Calculated properties

SrB₂O₃F₂ (P31m, no. 157) was studied in SCAN, where its calculated direct band gap equals 8.389 eV. Within mBEEF, Al2ZnSnN4 (Pm) is found to have a calculated direct band gap of 1.153 eV.